formula; space group; method; remark; calculated energy band gap [eV]
Mn2Pd4InSb; P4/mmm; DFT (r2SCAN); -; 0.00
NdPdBr; P-3m1; hybrid DFT (HSE06); 4f levels left out; 1.00
ZrSnO4; P2/c; DD-RSH-CAM with spin-orbit coupling; -; 6.50
La4Ni2InB6; R-3m; DFT (r2SCAN); -; 0.00
Li3ErI6; C2; hybrid DFT (HSE06); 4f levels left out; 4.20
Rb2Se3; Cmc2_1; hybrid DFT (HSE06); -; 1.57
RbCrF6; R-3; r²SCAN+U; -; 0.84
Zr6FeGa2; P-62m; DFT (PBEsol); -; 0.00